Calculated properties

crystal	symmetry	case	theory	remark	result
Cd₆S₄SeTe	P1, #1	In dopant on a Cd site (InCd) (next to 2 S, 1 Se and 1 Te), 1 out of 12	r2SCAN+rVV10	-	substitution energy 0.9 eV
Ca₂HgI₄	R3̄m, #166	2D slab, 2L	SCAN+rVV10	-	electron effective mass 0.58 m_e
BaAu₂Sn₂ (100) surface	P4/nmm, #129	d_slab = 4.8 Å	DFT-LDA	doubtful	density of states within about 0.2 eV of the Fermi level 0.492 states/eV per atom
BaAg₂GeS₄	I222, #23	-	r²SCAN	-	formation energy -1.0 eV/atom
In₄GaPAs₄	Cm, #8	-	MACE-MPA-0 (machine-learned potential)	without LO-TO splitting	highest zone-center phonon 313 cm-1
Cu₅Ge (100) surface	C2/m, #12	d_slab = 7.6 Å	HSE12s	doubtful	density of states within about 0.2 eV of the Fermi level 0.196 states/eV per atom
Zr₂Nb₂CN	P4mm, #99	neutral Zr vacancy (VZr) (next to 1 N), relative to the pure elements, supercell of 24 atoms	GGA-PBEsol	-	formation energy 2.9 eV
BaHBr₂	P2/m, #10	neutral H vacancy (VH), 32-atom supercell	r²SCAN	-	net spin moment of the cell 1 μB; largest spin moment on one atom 0.876 μB